Simulation summary

amorphous In-Ga-Zn oxide (In:Ga:Zn = 2:3:1), O atom (bonded to 2 In and 1 Ga; 3.62 Å from the defect) at an O vacancy holding two H (charge 0; as two H on metals; the missing O was bonded to 1 In and 2 Ga; nearest metals In at 1.9 Å, Ga at 2.0 Å, Ga at 2.5 Å, Ga at 3.2 Å and Ga at 3.6 Å) by HSE06 on r2SCAN geometries (remark: such values missed their lab check; a learned potential made the glass; includes a lasting rearrangement of the glass) → C_Q(¹⁷O) 6.04 MHz
amorphous oxide of Ga and Zn in the atomic ratio 2:1, O atom (bonded to 3 Ga at 1.81 to 1.92 Å), defect-free, quenched sample 7 by DFT-r2SCAN (remark: such values missed their lab check; a learned potential made the glass) → C_Q(¹⁷O) 5.30 MHz, EFG asymmetry parameter η 0.11
amorphous In-Ga-Zn oxide (In:Ga:Zn = 1:1:2), O atom (bonded to 2 Ga and 1 Zn; 3.52 Å from the defect) at an O vacancy with one H 4.8 Å away (charge -1; as H on metal; the missing O was bonded to 1 In and 2 Zn; the metals nearest to the vacant site are In at 1.4 Å, Zn at 2.0 Å, Zn at 2.5 Å, Zn at 3.1 Å and Zn at 3.3 Å) by DFT-r2SCAN (remark: such values missed their lab check; a learned potential made the glass; metals trap two of the electrons, and in HSE06 such forms are almost never as stable as charge +1) → C_Q(¹⁷O) 5.49 MHz, EFG asymmetry parameter η 0.86
amorphous oxide of In and Ga in the atomic ratio 1:2, O atom (bonded to 2 In and 2 Ga; 3.02 Å from the defect) at an O vacancy (charge +2; the missing O was bonded to 1 In and 2 Ga; nearest metals Ga at 1.8 Å, In at 2.1 Å, Ga at 2.6 Å, Ga at 3.2 Å and In at 3.3 Å) by LAK on r2SCAN geometries (remark: such values missed their lab check; a learned potential made the glass; includes a lasting rearrangement of the glass; the sign means little, as η is near 1) → C_Q(¹⁷O) -1.52 MHz
amorphous In-Ga oxide (In:Ga = 3:1), O atom (bonded to 3 In; 3.90 Å from the defect) at interstitial H (charge -1; as a hydroxyl; nearest metals Ga at 2.3 Å, In at 2.7 Å, In at 2.8 Å, In at 2.9 Å and In at 3.1 Å) by LAK on r2SCAN geometries (remark: such values missed their lab check; a learned potential made the glass; metals trap two of the electrons, and in HSE06 such forms are almost never as stable as charge +1; includes a lasting rearrangement of the glass) → C_Q(¹⁷O) -3.14 MHz
amorphous oxide of Ga and Zn in the atomic ratio 1:5, O atom (bonded to 4 Zn; 3.91 Å from the defect) at interstitial H (charge +1; as a hydroxyl; nearest metals Zn at 2.4 Å, Ga at 2.5 Å, Zn at 2.6 Å, Zn at 2.6 Å and Zn at 2.8 Å) by LAK on r2SCAN geometries (remark: such values missed their lab check; a learned potential made the glass; includes a lasting rearrangement of the glass; the sign means little, as η is near 1) → C_Q(¹⁷O) 2.21 MHz
a-In–Ga–Zn–O with cation ratio In:Ga:Zn = 10:1:1, O atom (bonded to 3 In; to 4 In without the defect; 3.69 Å from the defect) at an O vacancy (charge +2; the missing O was bonded to 3 In and 1 Zn; nearest metals In at 2.0 Å, Zn at 2.2 Å, In at 2.2 Å, In at 2.9 Å and Zn at 3.1 Å) by LAK on r2SCAN geometries (remark: such values missed their lab check; a learned potential made the glass; includes a lasting rearrangement of the glass) → C_Q(¹⁷O) 3.69 MHz
am-In₂O₃, O atom (bonded to 4 In; 3.07 Å from the defect) at interstitial H (charge -1; as H on metal; nearest metals In at 2.0 Å, In at 2.1 Å, In at 2.4 Å, In at 2.8 Å and In at 3.3 Å) by DFT-r2SCAN (remark: such values missed their lab check; a learned potential made the glass; usually not the lowest form at this charge) → C_Q(¹⁷O) -1.86 MHz, EFG asymmetry parameter η 0.26
amorphous Ga-Zn oxide (Ga:Zn = 1:2), O atom (bonded to 3 Zn; to 1 Ga and 2 Zn without the defect; 2.56 Å from the defect) at an O vacancy (charge +2; the missing O was bonded to 1 Ga and 3 Zn; nearest metals Zn at 2.5 Å, Zn at 2.7 Å, Zn at 2.8 Å, Zn at 2.9 Å and Ga at 3.0 Å) by LAK on r2SCAN geometries (remark: such values missed their lab check; a learned potential made the glass; includes a lasting rearrangement of the glass) → C_Q(¹⁷O) 4.25 MHz
a-In–Ga–Zn–O with cation ratio In:Ga:Zn = 1:2:1, O atom (bonded to 2 In and 1 Ga; 3.81 Å from the defect) at an O vacancy holding one H (charge -1; as H on metal; the missing O was bonded to 1 In and 2 Ga; nearest metals Ga at 1.9 Å, In at 2.0 Å, Ga at 2.5 Å, Zn at 2.7 Å and In at 3.1 Å) by LAK on r2SCAN geometries (remark: such values missed their lab check; a learned potential made the glass; metals trap two of the electrons, and in HSE06 such forms are almost never as stable as charge +1; includes a lasting rearrangement of the glass) → C_Q(¹⁷O) 4.80 MHz
amorphous Ga-Zn oxide (Ga:Zn = 5:1), O atom (bonded to 2 Ga and 1 Zn at 1.81 to 1.95 Å), defect-free, quenched sample 7 by DFT-r2SCAN (remark: such values missed their lab check; a learned potential made the glass) → C_Q(¹⁷O) 6.32 MHz, EFG asymmetry parameter η 0.80
amorphous oxide of In and Zn in the atomic ratio 2:1, O atom (bonded to 3 In and 1 Zn; 3.17 Å from the defect) at an O vacancy with one H 3.3 Å away (charge -1; as H on metal; the missing O was bonded to 3 In and 1 Zn; the metals nearest to the vacant site are In at 1.8 Å, In at 1.9 Å, In at 2.0 Å, In at 3.4 Å and In at 3.5 Å) by HSE06 on r2SCAN geometries (remark: such values missed their lab check; a learned potential made the glass; metals trap two of the electrons, and in HSE06 such forms are almost never as stable as charge +1; the sign means little, as η is near 1) → C_Q(¹⁷O) 4.11 MHz
amorphous In-Ga oxide (In:Ga = 1:5), O atom (bonded to 3 Ga; 2.81 Å from the defect) at interstitial H (charge -1; as H on metal; nearest metals Ga at 1.5 Å, In at 2.2 Å, Ga at 2.7 Å, Ga at 3.1 Å and Ga at 3.2 Å) by LAK on r2SCAN geometries (remark: such values missed their lab check; a learned potential made the glass; usually not the lowest form at this charge) → C_Q(¹⁷O) 3.57 MHz
amorphous oxide of Ga and Zn in the atomic ratio 1:1, O atom (bonded to 1 Ga and 3 Zn; to 4 Zn without the defect; 2.78 Å from the defect) at an O vacancy (charge 0; the missing O was bonded to 2 Ga and 2 Zn; nearest metals Ga at 1.2 Å, Ga at 1.6 Å, Zn at 2.4 Å, Zn at 2.4 Å and Zn at 3.4 Å) by LAK on r2SCAN geometries (remark: such values missed their lab check; a learned potential made the glass) → C_Q(¹⁷O) -4.72 MHz
amorphous In-Ga-Zn oxide (In:Ga:Zn = 1:4:1), O atom (bonded to 2 In and 1 Ga at 1.84 to 2.33 Å), defect-free, quenched sample 5 by HSE06 on r2SCAN geometries (remark: such values missed their lab check; a learned potential made the glass) → C_Q(¹⁷O) 4.84 MHz
amorphous oxide of In and Zn in the atomic ratio 1:2, O atom (bonded to 1 In and 3 Zn; 2.61 Å from the defect) at interstitial H (charge +1; as a hydroxyl; nearest metals Zn at 2.4 Å, Zn at 2.5 Å, In at 2.7 Å, In at 2.7 Å and Zn at 3.0 Å) by DFT-r2SCAN (remark: such values missed their lab check; a learned potential made the glass) → C_Q(¹⁷O) 3.31 MHz, EFG asymmetry parameter η 0.73
InGaZnO₄ (amorphous, quench rate = 3 K/ps), O atom (bonded to 2 In and 1 Zn; to 2 In, 1 Ga and 1 Zn without the defect; 2.95 Å from the defect) at an O vacancy with one H 2.1 Å away (charge -1; as H on metal; the missing O was bonded to 2 In, 1 Ga and 1 Zn; the metals nearest to the vacant site are In at 1.3 Å, In at 2.1 Å, Ga at 2.3 Å, Zn at 2.7 Å and Ga at 3.4 Å) by LAK on r2SCAN geometries (remark: such values missed their lab check; a learned potential made the glass; metals trap two of the electrons, and in HSE06 such forms are almost never as stable as charge +1) → C_Q(¹⁷O) -2.63 MHz
a-In–Ga–Zn–O with cation ratio In:Ga:Zn = 5:1:3, O atom (bonded to 1 Ga and 2 Zn at 1.89 to 1.95 Å), defect-free, quenched sample 6 by HSE06 on r2SCAN geometries (remark: such values missed their lab check; a learned potential made the glass) → C_Q(¹⁷O) 4.22 MHz
amorphous oxide of In and Zn in the atomic ratio 5:1, O atom (bonded to 4 In; 2.62 Å from the defect) at an O vacancy holding two H (charge 0; as two H on metals; the missing O was bonded to 2 In and 1 Zn; nearest metals Zn at 1.9 Å, In at 2.2 Å, In at 2.4 Å, Zn at 3.2 Å and In at 3.4 Å) by DFT-r2SCAN (remark: such values missed their lab check; a learned potential made the glass; the structure isn't a minimum in HSE06) → C_Q(¹⁷O) 3.19 MHz, EFG asymmetry parameter η 0.40
a-In–Ga–Zn–O with cation ratio In:Ga:Zn = 3:2:1, O atom (bonded to 1 In and 2 Ga; 2.83 Å from the defect) at an O vacancy (charge 0; the missing O was bonded to 1 In, 1 Ga and 1 Zn; nearest metals Zn at 1.6 Å, Ga at 1.6 Å, In at 2.2 Å, Ga at 3.2 Å and Ga at 3.7 Å) by HSE06 on r2SCAN geometries (remark: such values missed their lab check; a learned potential made the glass) → C_Q(¹⁷O) 5.94 MHz
a-In–Ga–Zn–O with cation ratio In:Ga:Zn = 2:1:2, O atom (bonded to 2 In and 2 Zn; 3.03 Å from the defect) at an O vacancy with one H 3.2 Å away (charge -1; as H on metal; the missing O was bonded to 1 In, 1 Ga and 2 Zn; the metals nearest to the vacant site are Ga at 1.5 Å, In at 1.9 Å, Zn at 2.2 Å, In at 3.0 Å and In at 3.6 Å) by DFT-r2SCAN (remark: such values missed their lab check; a learned potential made the glass; metals trap two of the electrons, and in HSE06 such forms are almost never as stable as charge +1) → C_Q(¹⁷O) -2.41 MHz, EFG asymmetry parameter η 0.53
amorphous oxide of In and Ga in the atomic ratio 1:1, O atom (bonded to 3 In and 1 Ga at 1.86 to 2.29 Å), defect-free, quenched sample 8 by DFT-r2SCAN (remark: such values missed their lab check; a learned potential made the glass) → C_Q(¹⁷O) -1.99 MHz, EFG asymmetry parameter η 0.75
amorphous In-Ga oxide (In:Ga = 2:1), O atom (bonded to 3 In and 1 Ga at 1.98 to 2.27 Å), defect-free, quenched sample 8 by DFT-r2SCAN (remark: such values missed their lab check; a learned potential made the glass) → C_Q(¹⁷O) 2.89 MHz, EFG asymmetry parameter η 0.61
a-In–Ga–Zn–O with cation ratio In:Ga:Zn = 4:1:1, O atom (bonded to 4 In; 3.42 Å from the defect) at interstitial H (charge -1; as H on metal; nearest metals In at 1.8 Å, In at 3.1 Å, In at 3.4 Å, In at 3.5 Å and In at 3.5 Å) by DFT-r2SCAN (remark: such values missed their lab check; a learned potential made the glass; usually not the lowest form at this charge) → C_Q(¹⁷O) 3.58 MHz, EFG asymmetry parameter η 0.14